Simulation summary

Within DFT-HSE06, the (110) tetragonal Al4GaY5 surface [#123] (t_film = 10.1 Å) (remark: doubtful: it includes the strain energy of another functional's geometry) is found to have a surface formation energy of 1.13 J/m2.
Within DFT-PBEsol, the (101) tetragonal AlNiNO surface [#129] (t_film = 12.5 Å) is found to have a surface formation energy of 0.75 J/m2.